We ran DFT-r2SCAN on V6RuRh (Cmmm) and found that its unscreened intraband plasma energy is 4.55 eV, its smallest principal value of unscreened ħω_p is 4.41 eV, its first (lowest) plasmon energy is 10.53 eV, its −ε_1/ε_2 at 633 nm is 0.35, its solar absorptance of an opaque sample is 33 % and its visible light transmittance of a 10 nm film is 15 %.

We ran r²SCAN+U on Ni2MnGeO6 (R3) and found that its V/N is 9.4 Å3/atom.

When YScPd6 (P4/mmm) is calculated with DFT-r2SCAN, the reflectance at 450 nm is 66 %, the reflectance at 550 nm is 55 %, the reflectance at 633 nm is 48 % and the reflectance at 650 nm is 47 %.

When LaMn2Al9 (P6/mmm) is calculated with DFT-r2SCAN, the 5d-projected electron count per La site in the occupied bands is 1.9, the normalized first moment of the occupied La 5d projected density of states about E_F is -2.34 eV, the 4f-projected electron count per La site in the occupied bands is 0.2, the normalized first moment of the occupied La 4f projected density of states about E_F is -0.97 eV, the 3d-projected electron count per Mn site in the occupied bands is 6.2 and the normalized first moment of the occupied Mn 3d projected density of states about E_F is -1.90 eV.

We ran r²SCAN+U on Ag5Cu2F12 (Cm) and found that its V/N is 13.4 Å3/atom.

We ran DFT-r2SCAN on SrCaGaGe (Amm2) and found that its 400–700 nm absorption cross section per volume of a sphere in water in the small-particle limit is 14 μm²/μm³ and its 700–1350 nm absorption cross section per volume of a sphere in water in the small-particle limit is 5.7 μm²/μm³.

When Sn4SbTe2Se (P2/m) is calculated with r²SCAN+rVV10, the CIE L* is 88, the CIELAB a* is 2, the yellowness (b*) is 0.00 and the C*_ab is 2.

When Ba2YCu2InO7 (P4/mmm) is calculated with r²SCAN shifted to the HSE06 gap, the ordinary refractive index at 589 nm is 2.56 and the refractive index n_c at 589 nm is 2.07.

We ran DFT-r2SCAN on Ba2AuAl3 (Fmmm) and found that its 400–700 nm absorption cross section per volume of a sphere in water in the small-particle limit is 28 μm²/μm³ and its 700–1350 nm absorption cross section per volume of a sphere in water in the small-particle limit is 5.4 μm²/μm³.

When YHf2Rh3 (P4/mmm) is calculated with DFT-r2SCAN, the V/N is 18.3 Å3/atom.

When SrAg4P2 (R-3m) is calculated with DFT-r2SCAN, the mean Bader effective charge Q_B of Sr is 1.45 e, the mean Bader effective charge Q_B of Ag is 0.09 e and the mean Bader effective charge Q_B of P is -0.91 e.

We ran r²SCAN+rVV10 on Tl2Po3 (C2/c) and found that its V/N is 35.8 Å3/atom.